[HSE06-D3(BJ)//r²SCAN+rVV10] OH-terminated α-cristobalite SiO2(101) with 4.9 OH nm⁻² as single silanols, reaction O-GaEt2* + H2O2 → O-GaEt(OOH)* + C2H6 (co-reactant's ligand exchange; following O-H* + GaEt3 → O-GaEt2* + C2H6; the grafted Ga is bonded to one O and one OH of the surface), calculated in a cell of 1.63 square nanometers (remark: r2SCAN+rVV10 missed its lab check on barriers): reaction barrier with respect to the adsorbed initial state = 1.17 eV, saddle-point energy relative to the reactant asymptote = 0.37 eV, reverse barrier from the adsorbed products = 1.22 eV